Calculated properties

cubic TiNb intermetallic (No. 227) by BEEF-vdW (remark: without LO-TO splitting) => top zone-centre optical mode 224 cm-1